Relaxed structures from a DFT study of the reaction Si-N + HBr → Si-Br + H-N of one molecule with one Si-N bond in amorphous SiOCN with 11% H (modelled as Si40O40N18C10H14)

They can include metastable forms, forms that only their symmetry keeps from distorting, and reference structures, such as a clean host or a free molecule. Many lattices were held, and may come from another functional. Learned potentials proposed many of the starting structures, and made any amorphous part.

A cell of the film with the gas or its products, at a minimum along the reaction's path (1 Br, 10 C, 15 H, 18 N, 40 O and 40 Si atoms), relaxed in r2SCAN+rVV10:
124
Lattice="11.8071 -0.0246 -0.1788 -0.0242 11.4162 0.0065 -0.1796 0.0069 11.4107" pbc="T T T"
Si 10.028 10.151 -0.069
C 2.153 3.478 -0.016
Si 5.197 6.258 -0.005
O 5.878 7.774 -0.035
C 0.717 0.802 0.096
Si 7.659 4.828 0.34
C 3.283 6.642 0.33
Si 9.001 7.576 0.277
Si 10.764 3.971 0.399
N 1.512 9.384 0.631
H 3.82 10.663 0.578
C 4.258 9.668 0.66
O 4.285 1.716 0.982
Si 1.22 2.359 1.103
N 6.122 5.193 1.124
Si 2.928 8.461 1.116
Si 2.549 5.106 1.161
C 9.189 4.368 1.319
H 5.097 9.699 1.366
Si 0.668 10.682 1.407
O 11.692 3.124 1.478
N 10.827 10.008 1.452
O 3.842 4.416 1.806
H 9.127 3.418 1.867
N 9.156 7.679 1.979
H 9.36 5.166 2.057
O 2.196 2.232 2.42
Si 3.814 1.891 2.525
H 8.296 7.867 2.494
Si 10.46 8.692 2.517
Si 5.29 4.444 2.579
H 0.431 5.211 2.584
H 7.372 3.325 2.677
C 1.476 5.506 2.684
O 2.665 8.153 2.683
O 0.002 7.862 2.908
O 1.243 11.088 2.881
O 4.891 2.889 3.206
H 7.587 4.805 3.32
Si 1.458 7.25 3.29
O 3.757 0.513 3.397
N 6.972 3.984 3.35
H 1.904 4.846 3.453
H 8.687 1.724 3.673
O 9.898 9.177 3.975
Si 2.341 0.057 4.093
H 9.579 3.179 4.134
Br 4.923 6.047 4.127
C 8.893 2.409 4.511
H 1.485 2.247 4.693
O 10.482 0.156 4.938
O 1.62 7.522 4.896
O 2.559 10.071 4.895
Si 7.319 3.241 4.982
C 1.701 1.351 5.294
Si 10.464 9.983 5.25
H 8.567 7.581 5.404
H 0.71 0.968 5.556
Si 1.644 8.97 5.636
Si 9.748 1.374 5.735
O 6.24 2.284 5.706
O 7.536 4.565 5.834
O 0.139 9.531 5.753
H 0.697 6.336 6.117
N 8.092 7.19 6.209
O 9.499 9.724 6.521
O 10.874 2.185 6.569
O 9.927 5.052 6.604
O 8.62 0.728 6.72
Si 8.396 5.588 6.729
Si 2.416 2.004 6.919
N 0.728 5.726 6.926
O 3.999 1.706 7.007
O 2.379 3.634 7.018
N 6.826 9.847 6.958
O 2.146 8.72 7.126
Si 5.561 2.03 7.175
O 5.558 7.465 7.152
Si 7.035 8.137 7.167
Si 8.356 10.633 7.247
O 3.558 5.98 7.261
Si 2.201 5.15 7.561
Si 11.182 5.196 7.629
O 4.057 10.401 7.8
O 6.116 0.715 7.938
Si 11.619 2.157 8.012
O 5.946 3.308 8.081
Si 5.647 10.58 8.079
N 1.375 1.445 8.247
O 7.903 5.425 8.259
Si 4.579 6.782 8.26
Si 2.878 9.416 8.377
N -0.054 3.806 8.706
O 10.634 6.266 8.753
N 7.586 7.961 8.809
O 8.491 10.541 8.86
O 10.752 1.163 8.966
N 2.073 5.363 9.286
C 3.684 8.065 9.304
Si 7.292 6.41 9.412
N 1.734 10.258 9.39
Si 5.817 3.984 9.546
C 5.508 5.795 9.57
Si 1.685 0.535 9.744
Si 7.615 9.426 9.689
N 5.959 9.957 9.673
Si 2.41 6.894 10.049
O 3.153 1.1 10.147
Si 0.97 4.295 10.077
N 0.846 7.629 10.06
Si 11.284 6.613 10.202
O 11.014 9.834 10.204
O 4.593 3.251 10.277
Si 0.736 9.285 10.433
O 7.141 3.782 10.523
Si 10.645 1.262 10.586
Si 4.852 8.955 10.56
O 10.162 2.796 10.784
Si 3.489 2.418 11.048
N 7.994 6.288 10.969
O 9.472 0.305 11.149
N -0.185 5.13 11.138
N 8.449 9.182 11.147
O 10.38 7.417 11.249

A cell of the film after the reaction (1 Br, 10 C, 15 H, 18 N, 40 O and 40 Si atoms), relaxed in r2SCAN+rVV10:
124
Lattice="11.8071 -0.0246 -0.1788 -0.0242 11.4162 0.0065 -0.1796 0.0069 11.4107" pbc="T T T"
Si 10.029 10.15 -0.069
C 2.151 3.477 -0.018
Si 5.196 6.258 -0.005
O 5.877 7.774 -0.036
C 0.717 0.8 0.094
Si 7.657 4.827 0.341
C 3.284 6.639 0.329
Si 9.001 7.575 0.278
Si 10.763 3.968 0.399
N 1.511 9.382 0.63
H 3.819 10.662 0.575
C 4.257 9.666 0.658
O 4.284 1.71 0.974
Si 1.221 2.357 1.103
N 6.121 5.195 1.124
Si 2.927 8.459 1.114
Si 2.549 5.102 1.159
C 9.184 4.353 1.318
H 5.096 9.697 1.363
Si 0.669 10.681 1.405
O 11.692 3.122 1.478
N 10.827 10.008 1.452
H 9.118 3.386 1.838
O 3.842 4.41 1.804
N 9.158 7.676 1.979
H 9.352 5.129 2.079
O 2.201 2.231 2.418
Si 3.82 1.89 2.519
H 8.301 7.858 2.5
Si 10.463 8.689 2.514
Si 5.29 4.444 2.578
H 0.43 5.213 2.58
H 7.422 3.406 2.687
C 1.476 5.503 2.683
O 2.666 8.151 2.682
O 0.004 7.858 2.896
O 1.246 11.086 2.879
O 4.91 2.881 3.192
Si 1.458 7.248 3.287
O 3.761 0.514 3.395
N 6.973 4.024 3.368
H 7.546 4.874 3.378
H 1.899 4.84 3.45
H 8.683 1.745 3.666
O 9.909 9.169 3.977
Si 2.346 0.056 4.09
H 9.569 3.197 4.147
Br 4.896 6.043 4.125
C 8.884 2.42 4.513
H 1.461 2.236 4.695
O 10.467 0.161 4.924
O 1.609 7.528 4.893
O 2.569 10.07 4.891
Si 7.309 3.248 4.986
Si 10.467 9.99 5.245
C 1.697 1.344 5.294
H 8.662 7.612 5.484
H 0.715 0.944 5.565
Si 1.645 8.977 5.633
Si 9.739 1.378 5.73
O 6.232 2.283 5.703
O 0.147 9.557 5.753
O 7.523 4.558 5.861
H 0.7 6.336 6.115
N 8.089 7.185 6.203
O 9.5 9.724 6.516
O 10.871 2.182 6.565
O 9.927 5.054 6.6
O 8.617 0.727 6.717
Si 8.395 5.586 6.736
Si 2.414 2.001 6.917
N 0.729 5.721 6.92
O 3.997 1.7 7.008
O 2.382 3.631 7.016
N 6.826 9.843 6.958
O 5.566 7.451 7.149
O 2.145 8.72 7.123
Si 5.558 2.028 7.174
Si 7.036 8.134 7.166
Si 8.355 10.632 7.244
O 3.558 5.978 7.261
Si 2.201 5.147 7.559
Si 11.183 5.194 7.626
O 4.058 10.397 7.798
O 6.115 0.713 7.935
Si 11.616 2.154 8.008
O 5.944 3.305 8.082
Si 5.647 10.578 8.078
N 1.371 1.442 8.244
O 7.909 5.423 8.269
Si 4.58 6.778 8.258
Si 2.878 9.414 8.375
N -0.056 3.804 8.703
O 10.638 6.267 8.748
N 7.585 7.961 8.81
O 8.491 10.539 8.858
O 10.75 1.16 8.963
N 2.07 5.361 9.284
C 3.685 8.062 9.3
Si 7.292 6.411 9.416
N 1.734 10.256 9.388
Si 5.816 3.984 9.546
C 5.508 5.794 9.571
Si 1.684 0.533 9.741
Si 7.615 9.426 9.69
N 5.959 9.958 9.672
Si 2.411 6.892 10.047
O 3.152 1.101 10.14
Si 0.967 4.293 10.074
N 0.847 7.628 10.06
Si 11.284 6.613 10.2
O 11.014 9.834 10.203
O 4.591 3.254 10.276
Si 0.737 9.284 10.431
O 7.138 3.78 10.525
Si 10.646 1.259 10.584
Si 4.852 8.954 10.559
O 10.164 2.794 10.781
Si 3.488 2.418 11.043
N 11.618 5.104 10.957
N 7.992 6.287 10.973
O 9.473 0.304 11.149
N 8.449 9.182 11.148
O 10.378 7.416 11.246

A cell of the film with the gas or its products, at a minimum along the reaction's path (1 Br, 10 C, 15 H, 18 N, 40 O and 40 Si atoms), relaxed in r2SCAN+rVV10:
124
Lattice="11.8071 -0.0246 -0.1788 -0.0242 11.4162 0.0065 -0.1796 0.0069 11.4107" pbc="T T T"
Si 10.067 10.099 -0.101
C 0.763 0.762 0.042
C 2.272 3.449 0.04
Si 5.228 6.161 -0.043
O 5.899 7.693 -0.012
Si 7.73 4.731 0.341
C 3.345 6.543 0.343
Si 9.057 7.518 0.288
H 3.773 10.564 0.433
Si 10.805 3.898 0.455
N 1.545 9.305 0.632
C 4.263 9.606 0.59
O 4.054 1.26 0.755
N 6.128 5.056 1.048
Si 1.305 2.3 1.095
Si 2.97 8.389 1.113
Si 2.664 5.075 1.317
H 5.097 9.761 1.285
C 9.213 4.283 1.37
N 10.87 9.989 1.414
Si 0.712 10.635 1.366
O -0.026 3.073 1.672
H 9.073 3.332 1.903
N 9.249 7.638 1.974
H 6.042 7.976 2.021
H 9.326 5.069 2.129
Si 3.895 1.623 2.322
O 2.337 2.178 2.386
Si 5.423 4.216 2.418
O 3.885 4.728 2.37
H 0.348 5.388 2.368
Si 10.501 8.699 2.502
O 5.171 2.588 2.557
H 8.415 7.723 2.557
C 1.391 5.504 2.655
O 2.74 8.065 2.686
O 1.304 11.057 2.83
O 0.071 7.929 2.915
Si 1.477 7.237 3.3
O 3.831 0.4 3.379
H 1.587 4.768 3.446
Br 6.099 8.046 3.461
H 8.414 1.728 3.612
N 6.406 4.4 3.781
O 9.927 9.212 3.938
H 9.314 3.187 4.02
H 6.702 5.355 3.988
Si 2.376 0.013 4.066
C 8.635 2.428 4.432
H 1.705 2.274 4.571
O 10.39 0.224 4.885
O 1.617 7.516 4.906
O 2.587 10.044 4.895
Si 7.085 3.328 4.965
C 1.722 1.365 5.187
Si 10.464 10.053 5.199
H 0.663 1.113 5.324
H 8.828 7.527 5.641
Si 1.629 8.975 5.632
Si 9.578 1.423 5.663
O 6.054 2.279 5.683
O 0.157 9.629 5.699
O 7.549 4.385 6.077
H 0.773 6.292 6.147
N 8.125 7.067 6.21
O 10.709 2.209 6.544
O 9.52 9.718 6.474
O 9.993 5.014 6.607
O 8.522 0.683 6.667
Si 8.449 5.477 6.795
Si 2.364 1.9 6.871
N 0.792 5.636 6.919
N 6.846 9.736 6.942
O 3.925 1.525 7.014
O 2.417 3.524 7.054
O 5.619 7.324 7.129
O 2.1 8.673 7.125
Si 5.475 1.929 7.162
O 3.609 5.862 7.246
Si 7.08 8.033 7.169
Si 8.348 10.585 7.207
Si 2.247 5.047 7.568
Si 11.245 5.125 7.633
O 4.087 10.261 7.762
O 6.094 0.616 7.889
Si 11.536 2.097 7.945
Si 5.666 10.477 8.048
N 1.241 1.288 8.095
O 5.835 3.177 8.131
Si 4.627 6.668 8.242
O 8.021 5.342 8.351
Si 2.897 9.316 8.363
N -0.004 3.721 8.709
O 10.711 6.205 8.75
N 7.609 7.88 8.82
O 8.505 10.475 8.822
O 10.689 1.136 8.946
N 2.124 5.272 9.293
C 3.721 7.955 9.281
Si 7.345 6.331 9.445
N 1.789 10.183 9.392
Si 1.656 0.476 9.62
Si 5.865 3.874 9.583
C 5.55 5.696 9.569
Si 7.651 9.36 9.673
N 5.986 9.874 9.654
O 3.107 1.196 9.823
Si 1.02 4.224 10.107
Si 2.457 6.794 10.06
N 0.905 7.548 10.075
Si 11.337 6.533 10.21
O 11.064 9.771 10.18
Si 0.782 9.208 10.43
O 4.744 3.136 10.48
O 7.239 3.711 10.495
Si 4.882 8.865 10.528
Si 10.66 1.221 10.569
O 10.19 2.744 10.823
Si 3.487 2.295 10.948
N 8.018 6.232 11.017
O 9.498 0.245 11.118
N 8.494 9.119 11.128
N -0.152 5.047 11.15
O 10.426 7.358 11.228

A cell of the film with the gas or its products, at a minimum along the reaction's path (1 Br, 10 C, 15 H, 18 N, 40 O and 40 Si atoms), relaxed in r2SCAN+rVV10:
124
Lattice="11.8071 -0.0246 -0.1788 -0.0242 11.4162 0.0065 -0.1796 0.0069 11.4107" pbc="T T T"
Si 5.232 6.148 -0.065
Si 10.064 10.074 -0.121
C 0.755 0.738 0.015
C 2.269 3.42 0.013
Si 7.731 4.711 0.308
C 3.345 6.518 0.327
Si 9.028 7.504 0.272
Si 10.8 3.872 0.438
H 3.855 10.535 0.524
N 1.565 9.299 0.611
C 4.3 9.547 0.618
O 4.05 1.234 0.734
N 6.134 5.037 1.021
Si 1.302 2.274 1.071
Si 2.977 8.359 1.107
C 9.21 4.27 1.345
Si 2.666 5.043 1.297
H 5.15 9.593 1.31
Si 0.71 10.615 1.343
N 10.868 9.967 1.394
O -0.033 3.04 1.651
H 9.063 3.325 1.887
N 9.174 7.664 1.965
H 9.319 5.064 2.097
Si 3.896 1.603 2.301
O 3.895 4.699 2.339
O 2.337 2.162 2.361
Si 5.431 4.19 2.385
H 0.368 5.27 2.424
O 5.181 2.563 2.53
H 8.326 7.911 2.479
Si 10.501 8.656 2.462
C 1.414 5.443 2.667
O 2.725 8.022 2.677
O 0.043 7.814 2.765
O 1.292 11.039 2.812
Si 1.447 7.194 3.262
O 3.817 0.393 3.367
H 1.679 4.73 3.457
H 8.389 1.678 3.586
N 6.403 4.386 3.756
Br 6.686 9.944 3.751
O 10.043 9.133 3.943
H 9.296 3.148 3.965
H 6.716 5.333 3.964
Si 2.342 11.412 4.053
C 8.619 2.395 4.39
H 1.688 2.251 4.547
O 10.368 0.199 4.846
Si 7.078 3.299 4.93
O 1.506 7.531 4.862
O 2.581 10.021 4.867
C 1.706 1.345 5.167
Si 10.48 10.038 5.188
H 0.648 1.092 5.306
H 6.606 9.868 5.274
Si 9.565 1.401 5.624
O 6.036 2.262 5.649
H 8.77 7.493 5.556
Si 1.611 8.971 5.615
O 0.175 9.691 5.768
O 7.559 4.345 6.045
H 0.748 6.284 6.134
N 8.098 7.037 6.167
O 9.502 9.695 6.44
O 10.693 2.183 6.517
O 8.506 0.666 6.634
O 9.989 5.006 6.592
Si 2.347 1.887 6.848
Si 8.44 5.452 6.763
N 0.777 5.637 6.915
N 6.825 9.717 6.886
O 3.91 1.516 6.995
O 2.392 3.512 7.023
Si 5.461 1.915 7.128
O 5.592 7.315 7.108
Si 7.063 7.99 7.139
O 2.12 8.622 7.087
O 3.597 5.84 7.224
Si 8.35 10.573 7.178
Si 2.23 5.032 7.55
Si 11.232 5.118 7.627
O 4.068 10.241 7.731
O 6.082 0.592 7.841
Si 11.52 2.081 7.921
Si 5.637 10.465 8.034
N 1.229 1.276 8.076
O 5.837 3.151 8.103
Si 4.609 6.645 8.226
O 8.001 5.332 8.314
Si 2.884 9.284 8.337
N -0.02 3.705 8.691
O 10.693 6.187 8.754
N 7.593 7.865 8.784
O 8.469 10.456 8.786
O 10.675 1.117 8.921
N 2.114 5.252 9.275
C 3.704 7.935 9.265
Si 7.327 6.313 9.417
N 1.772 10.157 9.355
C 5.538 5.666 9.539
Si 1.646 0.451 9.595
Si 5.858 3.848 9.557
N 5.969 9.855 9.623
Si 7.632 9.338 9.65
O 3.102 1.161 9.8
Si 2.447 6.771 10.05
Si 1.012 4.201 10.088
N 0.893 7.522 10.076
Si 11.322 6.512 10.216
O 11.06 9.738 10.163
Si 0.783 9.186 10.415
Si 10.653 1.199 10.545
O 4.743 3.1 10.451
O 7.236 3.69 10.465
Si 4.873 8.837 10.514
O 10.181 2.721 10.804
Si 3.483 2.263 10.923
N 8.016 6.21 10.979
O 9.492 0.218 11.087
N -0.154 5.023 11.141
N 8.488 9.1 11.092
O 10.408 7.323 11.248
O 5.737 7.667 11.319

A cell of the film with the gas or its products, at a minimum along the reaction's path (1 Br, 10 C, 15 H, 18 N, 40 O and 40 Si atoms), relaxed in r2SCAN+rVV10:
124
Lattice="11.8071 -0.0246 -0.1788 -0.0242 11.4162 0.0065 -0.1796 0.0069 11.4107" pbc="T T T"
O 10.666 7.459 -0.158
Si 10.062 10.152 -0.148
C 0.714 0.812 0.069
C 2.235 3.504 0.086
Si 7.803 4.905 0.208
Si 9.076 7.591 0.166
C 3.398 6.639 0.339
Si 10.768 3.987 0.389
N 1.555 9.393 0.634
C 4.301 9.693 0.646
H 3.846 10.681 0.596
N 6.336 5.459 0.942
Si 1.183 2.35 1.084
Si 2.981 8.475 1.122
O 4.316 1.836 1.232
Si 2.758 5.085 1.241
C 9.205 4.413 1.3
H 5.155 9.728 1.333
N 10.83 9.989 1.385
Si 0.661 10.66 1.41
O 11.679 3.135 1.463
H 9.044 3.46 1.823
O 4.112 4.452 1.928
H 6.375 5.835 1.888
N 9.161 7.679 1.878
H 9.359 5.201 2.05
O 2.02 2.053 2.442
H 8.297 7.898 2.372
Si 10.478 8.664 2.441
H 0.579 5.152 2.475
H 7.135 3.913 2.612
Si 3.598 1.75 2.689
C 1.597 5.481 2.689
O 2.696 8.14 2.686
O 0.018 7.817 2.841
O 1.141 10.964 2.946
N 6.509 3.576 3.333
Si 4.89 4.105 3.302
Si 1.474 7.231 3.271
O 3.654 0.283 3.358
H 8.837 1.75 3.538
H 1.938 4.841 3.517
O 4.075 2.801 3.836
O 9.924 9.17 3.893
H 9.62 3.239 4.078
Si 2.236 11.328 4.15
C 8.955 2.426 4.398
Br 4.705 5.913 4.524
H 1.361 2.098 4.75
Si 7.319 3.187 4.812
O 10.519 0.151 4.898
O 1.575 7.461 4.89
O 2.523 9.953 4.949
Si 10.451 9.974 5.186
H 8.522 7.584 5.264
C 1.686 1.238 5.353
O 7.632 4.546 5.625
H 0.745 0.803 5.704
Si 9.792 1.403 5.665
O 6.309 2.289 5.725
Si 1.582 8.879 5.684
O 0.089 9.464 5.773
H 0.727 6.248 6.094
N 8.062 7.186 6.076
O 9.442 9.721 6.418
O 10.931 2.176 6.545
O 8.647 0.758 6.637
O 9.968 5.082 6.583
Si 8.409 5.574 6.574
Si 2.457 1.981 6.924
N 6.812 9.868 6.867
O 4.036 1.686 6.983
O 2.415 3.618 7.002
N 0.762 5.713 6.953
O 5.547 7.496 7.095
Si 7.038 8.152 7.058
Si 5.595 2.038 7.155
O 2.097 8.667 7.177
Si 8.34 10.668 7.153
O 3.569 5.979 7.29
Si 2.226 5.123 7.584
Si 11.201 5.195 7.639
O 4.057 10.387 7.743
O 6.145 0.717 7.909
Si 11.666 2.162 8.003
Si 5.652 10.589 8.004
O 5.892 3.307 8.105
O 7.87 5.422 8.093
Si 4.611 6.805 8.236
N 1.443 1.468 8.3
Si 2.892 9.412 8.366
N -0.006 3.806 8.727
N 7.611 7.981 8.687
O 10.675 6.276 8.76
O 8.503 10.562 8.762
O 10.766 1.18 8.932
N 2.131 5.344 9.314
Si 7.366 6.418 9.277
C 3.723 8.077 9.296
N 1.803 10.281 9.41
C 5.566 5.818 9.525
Si 5.829 3.993 9.563
Si 7.641 9.435 9.588
N 5.987 9.989 9.596
Si 1.743 0.558 9.799
Si 1.028 4.295 10.12
Si 2.474 6.886 10.063
N 0.917 7.627 10.065
Si 11.347 6.617 10.201
O 11.075 9.843 10.152
O 3.195 1.108 10.323
O 4.684 3.253 10.423
Si 0.794 9.29 10.427
Si 10.646 1.276 10.548
O 7.199 3.818 10.472
Si 4.886 9.026 10.51
O 10.164 2.81 10.77
N 8.198 6.289 10.76
N 8.498 9.18 11.03
O 9.483 0.3 11.089
N -0.151 5.131 11.145
Si 3.566 2.437 11.205
Si 5.116 6.381 11.297
O 5.798 7.886 11.28

A cell of the film after the reaction (1 Br, 10 C, 15 H, 18 N, 40 O and 40 Si atoms), relaxed in r2SCAN+rVV10:
124
Lattice="11.8071 -0.0246 -0.1788 -0.0242 11.4162 0.0065 -0.1796 0.0069 11.4107" pbc="T T T"
C 0.721 0.808 0.059
C 2.25 3.505 0.087
Si 7.812 4.89 0.198
Si 9.078 7.584 0.162
C 3.408 6.637 0.34
Si 10.773 3.984 0.385
N 1.563 9.389 0.633
C 4.307 9.692 0.648
H 3.849 10.68 0.6
N 6.343 5.441 0.906
Si 1.187 2.345 1.07
Si 2.989 8.471 1.122
O 4.342 1.851 1.233
Si 2.768 5.087 1.247
C 9.214 4.409 1.286
H 5.162 9.726 1.334
N 10.834 9.987 1.381
Si 0.665 10.654 1.407
O 11.69 3.132 1.455
H 9.038 3.47 1.825
H 6.307 5.541 1.913
N 9.172 7.673 1.873
O 4.119 4.475 1.966
H 9.345 5.204 2.032
O 2.021 2.03 2.424
H 8.307 7.84 2.384
Si 10.48 8.662 2.438
H 6.751 3.032 2.532
H 0.576 5.164 2.461
Si 3.593 1.727 2.673
C 1.595 5.482 2.686
O 2.707 8.133 2.687
O 0.026 7.824 2.84
O 1.141 10.953 2.946
O 3.655 0.258 3.335
N 6.527 3.647 3.315
Si 4.871 4.092 3.345
Si 1.478 7.231 3.27
H 8.843 1.742 3.534
H 1.921 4.835 3.515
O 4.067 2.765 3.828
O 9.93 9.167 3.893
H 9.626 3.233 4.051
Si 2.242 11.315 4.144
C 8.959 2.429 4.386
Br 4.718 5.834 4.626
H 1.357 2.085 4.744
Si 7.335 3.218 4.796
O 10.518 0.154 4.886
O 1.579 7.46 4.89
O 2.535 9.945 4.947
Si 10.457 9.978 5.181
C 1.696 1.23 5.347
H 8.536 7.609 5.266
O 7.632 4.58 5.596
H 0.762 0.787 5.706
Si 9.797 1.407 5.659
O 6.347 2.304 5.729
Si 1.587 8.878 5.684
O 0.098 9.475 5.769
H 0.734 6.248 6.093
N 8.07 7.204 6.071
O 9.45 9.727 6.416
O 10.941 2.177 6.536
O 8.655 0.763 6.635
O 9.969 5.084 6.577
Si 8.414 5.591 6.562
Si 2.471 1.981 6.915
N 0.767 5.707 6.949
N 6.816 9.878 6.867
O 4.053 1.69 6.956
O 2.428 3.619 6.997
Si 5.61 2.047 7.146
O 5.55 7.502 7.091
Si 7.04 8.161 7.056
O 2.101 8.669 7.177
Si 8.347 10.673 7.153
O 3.566 5.992 7.296
Si 2.232 5.123 7.584
Si 11.204 5.192 7.635
O 4.062 10.394 7.744
O 6.151 0.727 7.91
Si 5.657 10.599 8.005
O 5.888 3.322 8.093
O 7.869 5.431 8.077
Si -0.129 2.185 8.173
Si 4.619 6.81 8.239
N 1.458 1.468 8.294
Si 2.899 9.414 8.365
N 0.004 3.803 8.723
N 7.611 7.986 8.685
O 10.681 6.273 8.757
O 8.509 10.565 8.762
O 10.779 1.174 8.921
N 2.139 5.343 9.314
Si 7.37 6.42 9.271
C 3.729 8.081 9.298
N 1.809 10.28 9.409
C 5.572 5.823 9.523
Si 5.842 3.997 9.556
Si 7.646 9.438 9.588
N 5.993 9.998 9.597
Si 1.751 0.556 9.795
Si 1.036 4.296 10.118
Si 2.483 6.885 10.064
N 0.924 7.624 10.063
O 11.083 9.841 10.15
Si 11.353 6.614 10.198
O 3.202 1.106 10.328
O 4.703 3.245 10.418
O 7.224 3.808 10.442
Si 0.801 9.287 10.425
Si 10.655 1.271 10.537
Si 4.893 9.03 10.509
O 10.178 2.805 10.761
N 8.201 6.285 10.753
N 8.504 9.177 11.027
O 9.491 0.297 11.082
N -0.142 5.129 11.142
Si 3.579 2.44 11.198
O 10.49 7.464 11.246
Si 5.131 6.384 11.301
O 5.807 7.892 11.274
Si 9.888 10.154 11.258

A cell of the film after the reaction (1 Br, 10 C, 15 H, 18 N, 40 O and 40 Si atoms), relaxed in r2SCAN+rVV10:
124
Lattice="11.8071 -0.0246 -0.1788 -0.0242 11.4162 0.0065 -0.1796 0.0069 11.4107" pbc="T T T"
O 10.54 7.379 -0.148
Si 5.209 6.173 0.003
O 5.897 7.683 -0.029
Si 10.037 10.128 -0.035
C 0.734 0.778 0.087
C 2.228 3.468 0.079
Si 8.989 7.55 0.329
Si 7.695 4.732 0.407
C 3.322 6.554 0.384
Si 10.767 3.913 0.506
H 3.846 10.572 0.559
N 1.544 9.336 0.678
C 4.289 9.583 0.66
O 4.025 1.286 0.792
Si 1.271 2.316 1.138
N 6.091 5.062 1.101
Si 2.96 8.399 1.16
H 5.144 9.633 1.346
C 9.179 4.282 1.433
Si 2.631 5.087 1.355
Si 0.693 10.653 1.415
O 11.748 3.063 1.54
N 10.853 10.011 1.469
H 9.053 3.332 1.97
N 9.181 7.673 2.021
H 9.29 5.073 2.188
Si 3.866 1.638 2.362
O 2.308 2.194 2.427
O 3.843 4.731 2.412
H 0.315 5.388 2.417
Si 5.382 4.228 2.468
Si 10.464 8.709 2.536
O 5.146 2.598 2.605
H 8.335 7.819 2.576
C 1.36 5.512 2.696
O 2.71 8.07 2.73
O 0.025 7.914 2.922
O 1.28 11.074 2.882
Si 1.437 7.247 3.332
O 3.804 0.416 3.42
H 1.567 4.777 3.485
H 8.365 1.775 3.661
N 6.346 4.421 3.845
O 9.907 9.217 3.978
Si 2.355 0.027 4.114
H 9.268 3.227 4.09
H 6.625 5.38 4.058
Br 5.978 8.25 4.202
C 8.589 2.463 4.492
H 1.688 2.287 4.617
O 10.346 0.243 4.912
O 1.557 7.539 4.937
O 2.566 10.056 4.942
Si 7.032 3.349 5.027
C 1.699 1.379 5.234
Si 10.435 10.074 5.229
H 0.638 1.131 5.366
H 8.825 7.426 5.569
Si 9.53 1.432 5.704
O 6.017 2.281 5.743
Si 1.593 8.995 5.669
O 0.132 9.674 5.735
O 7.473 4.418 6.142
H 0.737 6.308 6.183
N 8.115 7.094 6.22
Si 6.722 8.113 6.332
O 9.485 9.71 6.491
O 10.66 2.218 6.59
O 9.943 5.062 6.642
O 8.475 0.669 6.686
Si 8.391 5.506 6.843
Si 2.333 1.916 6.922
N 6.782 9.751 6.898
N 0.753 5.652 6.956
O 3.891 1.534 7.08
O 2.383 3.541 7.097
Si 5.449 1.912 7.222
O 5.601 7.334 7.179
O 2.047 8.677 7.165
Si 8.292 10.559 7.204
O 3.578 5.873 7.29
Si 2.209 5.064 7.61
Si 11.2 5.151 7.668
O 4.048 10.243 7.779
O 6.054 0.586 7.941
Si 11.494 2.116 7.987
N 1.204 1.312 8.142
Si 5.632 10.436 8.05
O 5.83 3.152 8.193
Si 4.602 6.683 8.28
O 8.022 5.359 8.408
H 8.652 7.78 8.406
Si 2.853 9.318 8.4
N -0.055 3.746 8.747
O 10.678 6.244 8.788
O 8.456 10.48 8.818
N 7.785 7.874 8.938
O 10.656 1.153 8.992
N 2.078 5.29 9.333
C 3.679 7.96 9.315
N 1.755 10.199 9.431
Si 7.325 6.338 9.497
Si 5.842 3.883 9.627
C 5.535 5.713 9.594
N 5.97 9.798 9.637
Si 1.624 0.493 9.664
Si 7.645 9.379 9.716
O 3.075 1.215 9.864
Si 0.971 4.244 10.148
Si 2.421 6.806 10.106
N 0.868 7.566 10.139
O 11.032 9.787 10.24
Si 11.291 6.558 10.263
O 4.69 3.183 10.516
Si 0.755 9.229 10.484
Si 10.633 1.241 10.613
O 7.201 3.716 10.555
Si 4.858 8.85 10.559
O 10.163 2.765 10.865
Si 3.447 2.32 10.986
N 11.607 5.045 11.016
N 7.98 6.223 11.085
O 9.469 0.271 11.164
N 8.446 9.184 11.211
